Calculated properties

1. anti-K2NiF4-type Ca4P2O, (100) surface plane, 6.8 Å thick: r2SCAN meta-GGA calculated E_gap 0.00 eV